First-principles data

Task: estimate the PBE0-D3(BJ) result for the gas-phase reaction AlMe2(SiH3) → AlMe2 + SiH3 (remark: not checked against measurements).
Answer: bond dissociation energy at 298 K (as an enthalpy) 284.2 kJ/mol and ΔS of reaction at T = 298 K and p = 1 bar 131 J/(mol K)

Q: What does ωB97M(2)//PBE0-D3(BJ) give for the gas-phase reaction Al(OAc)3 → Al(OAc)2 + OAc (remark: not checked against measurements)?
A: The bond dissociation energy at 298 K (as an enthalpy) is 585.4 kJ/mol.

Task: estimate the ωB97M(2)//PBE0-D3(BJ) result for the gas-phase reaction GaCl2(Me-amd) → GaCl2 + Me-amd (Me-amd: N,N'-dimethylacetamidinato) (remark: not checked against measurements).
Answer: bond dissociation energy at 298 K (as an enthalpy) 412.4 kJ/mol

Q: What does ωB97M-V//PBE0-D3(BJ) give for the gas-phase reaction Si(OMe)3(dmae) → Si(OMe)3 + dmae (dmae: 2-dimethylaminoethoxo) (remark: not checked against measurements)?
A: The bond dissociation energy at 298 K (as an enthalpy) is 525.3 kJ/mol, the ΔG (298 K, 1 bar) is 463 kJ/mol, the ΔG (500 K, 1 bar) is 418 kJ/mol and the ΔG (700 K, 1 bar) is 374 kJ/mol.

Q: What does ωB97M-V//PBE0-D3(BJ) give for the gas-phase reaction WCl3(OiPr)3 → WCl3(OiPr)2 + OiPr (remark: not checked against measurements)?
A: The bond dissociation energy at 298 K (as an enthalpy) is 281.6 kJ/mol, the ΔG (298 K, 1 bar) is 220 kJ/mol, the ΔG (500 K, 1 bar) is 176 kJ/mol and the ΔG (700 K, 1 bar) is 133 kJ/mol.

Q: What does ωB97M-V//PBE0-D3(BJ) give for the gas-phase reaction AlEt2Cl → AlEtCl + Et (remark: not checked against measurements)?
A: The bond dissociation energy at 298 K (as an enthalpy) is 328.7 kJ/mol, the ΔG (298 K, 1 bar) is 270 kJ/mol, the ΔG (500 K, 1 bar) is 228 kJ/mol and the ΔG (700 K, 1 bar) is 187 kJ/mol.

Q: What does ωB97M(2)//PBE0-D3(BJ) give for the gas-phase reaction Ga(NMe2)2(OiPr) → Ga(NMe2)(OiPr) + NMe2 (remark: not checked against measurements)?
A: The bond dissociation energy at 298 K (as an enthalpy) is 307.7 kJ/mol.

Q: What does CCSD(T)//PBE0-D3(BJ) give for the gas-phase reaction CrF → Cr + F (remark: a large T1 diagnostic)?
A: The bond dissociation energy at 298 K (as an enthalpy) is 485.6 kJ/mol.

Task: estimate the r2SCAN-D4//PBE0-D3(BJ) result for the gas-phase reaction Pd(dmamp)2 → Pd(dmamp) + dmamp (dmamp: 1-dimethylamino-2-methyl-2-propoxo) (remark: not checked against measurements).
Answer: bond dissociation energy at 298 K (as an enthalpy) 394.7 kJ/mol

Q: What does ωB97M(2)//PBE0-D3(BJ) give for the gas-phase reaction Ga(OH)3 → Ga(OH)2 + OH (remark: not checked against measurements)?
A: The bond dissociation energy at 298 K (as an enthalpy) is 428.3 kJ/mol.

Task: estimate the ωB97M-V//PBE0-D3(BJ) result for the gas-phase reaction ZnCpCl → ZnCl + Cp (remark: not checked against measurements; unsure, as CCSD(T) disagrees).
Answer: bond dissociation energy at 298 K (as an enthalpy) 285.0 kJ/mol, ΔG (298 K, 1 bar) 230 kJ/mol, ΔG (500 K, 1 bar) 192 kJ/mol and ΔG (700 K, 1 bar) 154 kJ/mol

Task: estimate the CCSD(T)//PBE0-D3(BJ) result for the gas-phase reaction W(CO)5(CNMe) → W(CO)4(CNMe) + CO (CNMe: methyl isocyanide).
Answer: bond dissociation energy at 298 K (as an enthalpy) 180.8 kJ/mol

Q: What does ωB97M-V//PBE0-D3(BJ) give for the gas-phase reaction Fe(PF3)3 → Fe(PF3)2 + PF3 (remark: this method missed its lab check)?
A: The bond dissociation energy at 298 K (as an enthalpy) is 143.9 kJ/mol, the ΔG (298 K, 1 bar) is 89 kJ/mol, the ΔG (500 K, 1 bar) is 50 kJ/mol and the ΔG (700 K, 1 bar) is 11 kJ/mol.

Task: estimate the ωB97M(2)//PBE0-D3(BJ) result for the gas-phase reaction Mo(NMe2)5 → Mo(NMe2)4 + NMe2 (remark: not checked against measurements).
Answer: bond dissociation energy at 298 K (as an enthalpy) 140.0 kJ/mol

Task: estimate the ωB97M(2)//PBE0-D3(BJ) result for the gas-phase reaction Cr(CO)5(PEt3) → Cr(CO)5 + PEt3 (remark: this method missed its lab check).
Answer: bond dissociation energy at 298 K (as an enthalpy) 238.6 kJ/mol

Task: estimate the CCSD(T)//PBE0-D3(BJ) result for the gas-phase reaction CoCp(CO)(OH2) → CoCp(OH2) + CO (remark: a ground state's spin is unsure; a large T1 diagnostic).
Answer: bond dissociation energy at 298 K (as an enthalpy) 137.7 kJ/mol

Task: estimate the CCSD(T)//PBE0-D3(BJ) result for the gas-phase reaction HfF(OH)3 → Hf(OH)3 + F (remark: not checked against measurements).
Answer: bond dissociation energy at 298 K (as an enthalpy) 669.3 kJ/mol

Task: estimate the ωB97M(2)//PBE0-D3(BJ) result for the gas-phase reaction Ru(hfac)2(CO)2 → Ru(hfac)(CO)2 + hfac (hfac: hexafluoroacetylacetonato) (remark: not checked against measurements).
Answer: bond dissociation energy at 298 K (as an enthalpy) 361.7 kJ/mol

Q: What does PBE0-D3(BJ) give for the gas-phase reaction TiI(OMe)3 → TiI(OMe)2 + OMe (remark: not checked against measurements)?
A: The bond dissociation energy at 298 K (as an enthalpy) is 372.3 kJ/mol and the ΔS of reaction at T = 298 K and p = 1 bar is 177 J/(mol K).

Q: What does PBE0-D3(BJ) give for the gas-phase reaction GeCl2(NH3) → GeCl2 + NH3 (remark: not checked against measurements)?
A: The bond dissociation energy at 298 K (as an enthalpy) is 87.9 kJ/mol and the ΔS of reaction at T = 298 K and p = 1 bar is 133 J/(mol K).

Q: What does ωB97M-V//PBE0-D3(BJ) give for the gas-phase reaction Ti(OMe)4(PH3) → Ti(OMe)4 + PH3 (remark: not checked against measurements; a ligand is only loosely held)?
A: The bond dissociation energy at 298 K (as an enthalpy) is 10.8 kJ/mol, the ΔG (298 K, 1 bar) is -22 kJ/mol, the ΔG (500 K, 1 bar) is -47 kJ/mol and the ΔG (700 K, 1 bar) is -71 kJ/mol.

Q: What does ωB97M(2)//PBE0-D3(BJ) give for the gas-phase reaction AlMe2(nBu) → AlMe2 + nBu (remark: not checked against measurements)?
A: The bond dissociation energy at 298 K (as an enthalpy) is 335.1 kJ/mol.

Task: estimate the ωB97M-V//PBE0-D3(BJ) result for the gas-phase reaction SiI → Si + I.
Answer: bond dissociation energy at 298 K (as an enthalpy) 291.0 kJ/mol, ΔG (298 K, 1 bar) 263 kJ/mol, ΔG (500 K, 1 bar) 243 kJ/mol and ΔG (700 K, 1 bar) 224 kJ/mol

Q: What does CCSD(T)//PBE0-D3(BJ) give for the gas-phase reaction InH3(OH2) → InH3 + H2O?
A: The bond dissociation energy at 298 K (as an enthalpy) is 42.5 kJ/mol.